Simulation summary

| compound | symmetry | case | method | remark | result | lab value |
|---|---|---|---|---|---|---|
| GdYTe2 | P-6m2 | +1.2% biaxial strain in the (11-20) plane | DFT (PBEsol) | - | average Fermi velocity 1.668 10⁵ m/s; largest single-site spin moment (m<sub>max</sub>) 6.991 μB; E<sub>strain</sub> 3.131 meV atom⁻¹; ⟨σ<sub>∥</sub>⟩ (tension positive) 1.472 GPa | - |
| CsCl-type IrAl | - | - | DFT-LDA | - | average Fermi velocity 4.012 10⁵ m/s; arithmetic mean of the Voigt and Reuss shear moduli 102.2 GPa; E<sub>Hill</sub> 271.0 GPa; C<sub>11</sub> 344.4 GPa; C<sub>12</sub> 217.3 GPa; C<sub>44</sub> 140.5 GPa | - |
| ZrTiSi<sub>2</sub> | #65 | - | DFT (PBE) | doubtful | average Fermi velocity 3.673 10⁵ m/s | - |
| Hf<sub>2</sub>GaAl | #65 | +1% biaxial strain in the (010) plane | DFT-LDA | doubtful | average Fermi velocity 4.448 10⁵ m/s | - |
| MoIrSi | #216 | on the lattice of MoCoSi | DFT (PBE) | doubtful | average Fermi velocity 4.351 10⁵ m/s | - |
| TiVSi<sub>2</sub> | #65 | - | RPBE | doubtful | average Fermi velocity 3.310 10⁵ m/s | - |
| HfMoN<sub>2</sub> | #187 | on the lattice of HfZrN2 | AM05 | doubtful | average Fermi velocity 3.209 10⁵ m/s | - |
| TaAs2 | I4/mmm | - | DFT-LDA | doubtful | average Fermi velocity 9.029 10⁵ m/s | - |
| Tl<sub>2</sub>SbBi | #123 | - | r2SCAN+D3(BJ) | doubtful | average Fermi velocity 7.046 10⁵ m/s | - |
| AgAl<sub>3</sub> | #65 | - | r2SCAN meta-GGA | doubtful | average Fermi velocity 10.95 10⁵ m/s | - |
| TlBi<sub>2</sub> | #191 | - | DFT (PBE) | doubtful | average Fermi velocity 10.08 10⁵ m/s | - |
| dyscrasite (Ag<sub>3</sub>Sb) | #25 | -2% biaxial strain in the (100) plane | DFT (PBE) | doubtful | average Fermi velocity 8.917 10⁵ m/s; E<sub>strain</sub> 4.459 meV atom⁻¹ | - |
| IrCu | #166 | started as C2/m | RPBE | - | average Fermi velocity 3.520 10⁵ m/s | - |
| elemental antimony (Sb) | #194 | - | DFT (PBE) | - | average Fermi velocity 10.11 10⁵ m/s; arithmetic mean of the Voigt and Reuss shear moduli 18.40 GPa; E<sub>Hill</sub> 49.21 GPa; ΔE relative to R-3m 152.3 meV atom⁻¹ | Sb (A7, R-3m): shear modulus 20.7 GPa; Sb (R-3m): Young's modulus 77.5 GPa |
| gallium(III) antimonide (GaSb) | #123 | - | DFT-LDA | doubtful | average Fermi velocity 10.69 10⁵ m/s | - |
| CuIn | #221 | - | PBE+D3(BJ) | doubtful | average Fermi velocity 11.21 10⁵ m/s | - |
| CoAl | P63/mmc | - | MS2 | doubtful | average Fermi velocity 4.055 10⁵ m/s | - |
| hcp lanthanum metal | #194 | +2% biaxial strain in the (0001) plane | r2SCAN meta-GGA | - | average Fermi velocity 4.437 10⁵ m/s | - |
| 1T-germanium(IV) selenide | - | on the lattice of SnSe2 | DFT-LDA | - | average Fermi velocity 3.862 10⁵ m/s; C<sub>11</sub> 65.23 GPa; C<sub>12</sub> 20.30 GPa; C<sub>13</sub> 14.46 GPa; C<sub>33</sub> -0.46 GPa; C<sub>44</sub> 3.52 GPa | - |
| Ni2NCl | P-4m2 | - | revTPSS | - | average Fermi velocity 1.456 10⁵ m/s | - |
| Ru<sub>2</sub>FePb | #225 | - | WC | - | average Fermi velocity 3.744 10⁵ m/s; largest single-site spin moment (m<sub>max</sub>) 3.107 μB | - |
| Li2InCd | Fm-3m | at 2 GPa | r2SCAN meta-GGA | doubtful | average Fermi velocity 13.18 10⁵ m/s | - |
| β1-trinickel silicide | - | - | LAK | - | average Fermi velocity 1.690 10⁵ m/s | - |
| omega-phase niobium metal | - | - | DFT (PBE) | - | average Fermi velocity 4.497 10⁵ m/s | - |